According to RPBE//rev-vdW-DF2, the decomposition of surface-bound CH2C(O)CHC(CH2)O to surface-bound CH2C(O)CHC(CH)O and hydrogen adatom on Rh(211) (remark: not checked against measurements) has a ΔE of reaction with adsorbates at infinite separation of 0.11 eV.
At the r²SCAN+rVV10//rev-vdW-DF2 level, AlH2F* → AlHF* + H* on the Al-terminated Al3Ti(110) surface (remark: this method puts whole depositions too far uphill) shows a ΔE of reaction with adsorbates at infinite separation of 0.04 eV.
According to optB88-vdW//rev-vdW-DF2, the reaction RuOF2* → RuF2* + O* on Ru(0001) (remark: this method puts whole depositions too far uphill) has a ΔE of reaction with adsorbates at infinite separation of -0.56 eV.
At the RPBE//rev-vdW-DF2 level, the surface reaction C2H2(ads) → 2 CH(ads) on Ru/Si-terminated RuSi(110) (CsCl structure) (remark: not checked against measurements) shows a ΔE of reaction with adsorbates at infinite separation of 0.65 eV.
According to r²SCAN+rVV10//rev-vdW-DF2, the reaction Mo(N(CH3)2)* → Mo(CH3NCH2)* + H* on Si-terminated Mo5Si3(110) (remark: this method puts whole depositions too far uphill) has a ΔE of reaction with adsorbates at infinite separation of 0.11 eV.
At the rev-vdW-DF2//r²SCAN+rVV10 level, the reaction Mo(cht)(CO)3 → C10H7MoO3* + H* (by C-H scission, on the surface's metal atoms; Mo(cht)(CO)3 = tricarbonyl(cycloheptatriene)molybdenum) on bare TiN(100) (1.16 nm² cell) (remark: not checked against measurements) shows a ΔE_r for forming the adsorbed products from the non-interacting reactants of -0.55 eV.
According to optB88-vdW//r²SCAN+rVV10, the reaction CoCp2 → Co(C5H5)* + C5H5* (CoCp2 = bis(cyclopentadienyl)cobalt) at a full inhibitor layer of aniline (bound by aniline → C6H6N* + ½ H2; 2.0 per nm²), less one molecule per cell, on pristine Co(0001) (in-plane cell area 1.47 nm²) (remark: not checked against measurements) has a ΔE_r for forming the adsorbed products from the non-interacting reactants of -2.05 eV.
At the optB88-vdW//rev-vdW-DF2 level, F transfer from adsorbed SiHF2 to the Mo/Si-terminated tetragonal MoSi2(110) surface to give SiHF* and F* (remark: not checked against measurements) shows a ΔE of reaction with adsorbates at infinite separation of 0.35 eV.
At the RPBE//r²SCAN+rVV10 level, the reaction AsCl3(g) → AsCl2* + Cl* (dissociative adsorption; the two halves go to opposite ends of two neighbouring dimers) at whichever two nearby dimer atoms give the lowest path (bare Si and bare Si) on unpassivated, adsorbate-free Si(001) surface, 2×1 (in-plane supercell area 2.36 nm²) (remark: not checked against measurements) shows a reaction energy ΔE, separated reactants → product, at the most favorable site found of -2.11 eV.
According to optB88-vdW//rev-vdW-DF2, *AlFI2 → *AlI2 + *F on the Al/Ni-terminated NiAl(110) facet (remark: this method puts whole depositions too far uphill; a bond is so stretched that an adsorbate may be little more than its pieces) has a ΔE of reaction with adsorbates at infinite separation of 0.70 eV.
According to RPBE//r²SCAN+rVV10, the etch step ClF3(g) → ClF (near the surface, with no covalent bond to it) + F (on 1 Hf and 1 O) + F (on 2 Hf) (ClF3 breaking its Cl-F bond) on clean (001)-oriented slab of monoclinic HfO2 (1.06 nm² slab cell) (remark: not checked against measurements; the surface is metastable, as it has a lower form) has a reaction energy referenced to the separated reactants of -1.40 eV.
At the r²SCAN+rVV10//rev-vdW-DF2 level, the reaction Si2H6* + F* → SiH3SiH2* + HF* on Si-terminated C54-TiSi2(111) (remark: not checked against measurements) shows a ΔE of reaction with adsorbates at infinite separation of 0.90 eV.
At the r²SCAN+rVV10//rev-vdW-DF2 level, SiCl2N(C(CH3)(NCH(CH3)2))(CH(CH3)2)* → SiClN(C(CH3)(NCH(CH3)2))(CH(CH3)2)* + Cl* on Si-terminated CoSi2(111) (remark: not checked against measurements) shows a ΔE of reaction with adsorbates at infinite separation of -0.11 eV.
According to RPBE//rev-vdW-DF2, I loss from SiIN(C(CH3)(NCH3))(CH3)* to give SiN(C(CH3)(NCH3))(CH3)* + I* on the Co/Si-terminated (100) facet of CoSi (remark: not checked against measurements; an adsorbate has partly split; close to its periodic image, so may depend on the cell's size) has a ΔE of reaction with adsorbates at infinite separation of 0.37 eV.
According to r²SCAN+rVV10, the reaction N-H* + MoO2Cl2 → N-MoO2Cl* + HCl at a full inhibitor layer of hexafluoroacetylacetone (enol) (bound by Hhfac + NH2* → C5HO2F6* + NH3; 1.7 per nm²), less one molecule per cell, on amorphous Si3N4 with surface densities of 4.3 NH2 and 4.3 NH per nm² (in-plane cell area 1.16 nm²) (remark: not checked against measurements; its edge-sharing tetrahedra may be unusually reactive; one patch of a glass that a learned potential made; the slab has a lower form) has a reaction energy between isolated reactants and isolated products of -0.15 eV.
At the optB88-vdW//rev-vdW-DF2 level, *CH3Cl → *CH3 + *Cl on the Ni/Si-terminated NiSi(111) facet (remark: not checked against measurements) shows a ΔE of reaction with adsorbates at infinite separation of -2.51 eV.